First-principles data

Compound	System	Functional	Remark	Result
α-cristobalite SiO2(101) surface with 4.9 single silanol groups per nm²	C atom (in C12H14Y; bonded to H, 2 C and Y; one of 8 alike) of the adsorbed product of the step O-H* + Y(MeCp)3 → O-Y(MeCp)2* + MeCpH, coverage 0.61 per nm²	r2SCAN ΔSCF on r2SCAN+rVV10 geometries	its lab check passed, but had no case like this; the product may have lower forms	binding energy E_b of the carbon 1s level with respect to the vacuum level of the surface without adsorbates (calibrated to one measured line) 289.16 eV
bare monoclinic ZrO2(001)	C atom (in C2H5S; bonded to 3 H and C) of reacted EtSH (split into C2H5S (on Zr) and H (on O)), coverage 0.93 per nm²	PBEsol ΔSCF on r2SCAN+rVV10 geometries	its lab check passed, but had no case like this; the surface is metastable, as it has a lower form; other products may be lower	binding energy E_b of the carbon 1s level with respect to the vacuum level of the surface without adsorbates (calibrated to one measured line) 289.94 eV
pristine Mo(110)	C atom (in C8H20N2Si; bonded to 2 H, N and C; C-N 1.49 Å, C-C 1.52 Å) of reacted SiH2(NEt2)2 (split into C8H21N2Si (on Mo) and H (on Mo)), coverage 0.65 per nm²	RPBE ΔSCF on r2SCAN+rVV10 geometries	its lab check passed, but had no case like this; other products may be lower	C 1s core-level binding energy (CLBE, Fermi-level reference, aligned to one measured peak) 285.88 eV
Ru(0001) slab with an ordered (2×2) overlayer of O adatoms in threefold hcp positions (¼ monolayer)	C atom (bonded to 3 H and C; one of 6 alike) of intact adsorbed 2,2,6,6-tetramethyl-3,5-heptanedione (enol), coverage 0.57 per nm²	RPBE ΔSCF on r2SCAN+rVV10 geometries	its lab check passed, but had no case like this	C 1s core-level binding energy (CLBE, Fermi-level reference, aligned to one measured peak) 284.88 eV
clean (100) surface of TiN	C atom (in C3H7O; bonded to H, O and 2 C) of the adsorbed product of the step Ti(OiPr)4 → Ti(OiPr)3* + OiPr*, coverage 0.86 per nm²	PBEsol ΔSCF on r2SCAN+rVV10 geometries	its lab check passed, but had no case like this; not fully relaxed in its magnetic state; the product may have lower forms; the hole is probably overscreened in this small cell	C 1s core-level binding energy (CLBE, Fermi-level reference, aligned to one measured peak) 287.38 eV
bare GaN(10-10)	C atom (bonded to H and 2 C, and to Ga of the surface; one of 2 alike) of intact adsorbed MgCp2, coverage 1.01 per nm²	PBEsol ΔSCF on r2SCAN+rVV10 geometries	its lab check passed, but had no case like this; partly dissociated, with a bond stretched by over 18%	binding energy E_b of the carbon 1s level with respect to the vacuum level of the surface without adsorbates (calibrated to one measured line) 289.44 eV
bare Ge(100) p(2×2) surface with tilted dimers	C atom (in C8H24N4Ta; bonded to 3 H and N; one of 8 alike) of reacted Ta(NMe2)5 (split into C8H24N4Ta (on Ge) and C2H6N (on Ge)), coverage 0.78 per nm²	r2SCAN ΔSCF on r2SCAN+rVV10 geometries	its lab check passed, but had no case like this; other products may be lower	binding energy E_b of the carbon 1s level with respect to the vacuum level of the surface without adsorbates (calibrated to one measured line) 291.08 eV
hydroxyl-terminated alpha-Al2O3(1-102) with 4.1 terminal and 4.1 bridging OH groups per square nanometer	C atom (in C2H5S; bonded to 3 H and C) of reacted EtSH (split into C2H5S (on Al) and H (on O)), coverage 0.82 per nm²	HSE06 ΔSCF on r2SCAN+rVV10 geometries	its lab check passed, but had no case like this; other products may be lower	binding energy E_b of the carbon 1s level with respect to the vacuum level of the surface without adsorbates (calibrated to one measured line) 289.81 eV
Si0.5Ge0.5(100)-(2×1), with one Cl on each dimer atom	C atom (in CH3In; bonded to 3 H and In) of reacted InMe3 (split into CH3ClIn (with Cl from the slab, on Si) and C2H6 (with no bond to the surface)), coverage 0.82 per nm²	HSE06 ΔSCF on r2SCAN+rVV10 geometries	its lab check passed, but had no case like this; one random arrangement of the alloy; other products may be lower	binding energy E_b of the carbon 1s level with respect to the vacuum level of the surface without adsorbates (calibrated to one measured line) 288.84 eV
(0001)-oriented β-Si3N4 with surface concentrations of 6.0 × 10¹⁴ NH2/cm² and 6.0 × 10¹⁴ NH/cm²	C atom (in a molecule with no bond to the surface; bonded to 2 H, O and C; one of 4 alike) of intact adsorbed Si(OEt)4, coverage 0.67 per nm²	HSE06 ΔSCF on r2SCAN+rVV10 geometries	its lab check passed, but had no case like this	binding energy E_b of the carbon 1s level with respect to the vacuum level of the surface without adsorbates (calibrated to one measured line) 291.07 eV
hydroxylated wurtzite ZnO(10-10), with 3.0 terminal OH, 3.0 bridging OH and 3.0 H2O per nm²	C atom (in C6H18N3Sn; bonded to 3 H and N; one of 6 alike) of the adsorbed product of the step O-H* + Sn(NMe2)4 → O-Sn(NMe2)3* + HNMe2, coverage 0.75 per nm²	HSE06 ΔSCF on r2SCAN+rVV10 geometries	its lab check passed, but had no case like this; the product may have lower forms	binding energy E_b of the carbon 1s level with respect to the vacuum level of the surface without adsorbates (calibrated to one measured line) 290.31 eV
pristine Pd(111)	C atom (bonded to H, 2 C and Ru, and to Pd of the surface) of intact adsorbed Ru(EtCp)2, coverage 0.95 per nm²	r2SCAN ΔSCF on r2SCAN+rVV10 geometries	its lab check passed, but had no case like this; partly dissociated, with a bond stretched by over 18%	C 1s core-level binding energy (CLBE, Fermi-level reference, aligned to one measured peak) 284.34 eV
HfO2 (amorphous, 6.7 surface OH per nm²)	C atom (bonded to 3 H and N; one of 6 alike) of intact adsorbed Al(NMe2)3, coverage 0.84 per nm²	r2SCAN ΔSCF on r2SCAN+rVV10 geometries	its lab check passed, but had no case like this; one small patch, and a learned potential made the glass; at best metastable, as a reacted form is lower	binding energy E_b of the carbon 1s level with respect to the vacuum level of the surface without adsorbates (calibrated to one measured line) 289.97 eV
bare 4H-SiC(11-20)	C atom (bonded to 3 H and C) of intact adsorbed acetic acid, coverage 0.93 per nm²	PBEsol ΔSCF on r2SCAN+rVV10 geometries	at best metastable, as a reacted form is lower	binding energy E_b of the carbon 1s level with respect to the vacuum level of the surface without adsorbates (calibrated to one measured line) 290.02 eV; C 1s core-level shift with respect to the substrate line 1.92 eV
clean (110) surface of GaAs	C atom (bonded to H, 2 C and Hf; one of 5 alike) of intact adsorbed HfCp(NMe2)3, coverage 0.74 per nm²	PBEsol ΔSCF on r2SCAN+rVV10 geometries	its lab check passed, but had no case like this	binding energy E_b of the carbon 1s level with respect to the vacuum level of the surface without adsorbates (calibrated to one measured line) 289.93 eV
pristine Cu(111)	C atom (bonded to H and C, and to 3 Cu of the surface; one of 2 alike) of intact adsorbed C2H2, coverage 1.14 per nm²	PBEsol ΔSCF on r2SCAN+rVV10 geometries	-	C 1s core-level binding energy (CLBE, Fermi-level reference, aligned to one measured peak) 283.80 eV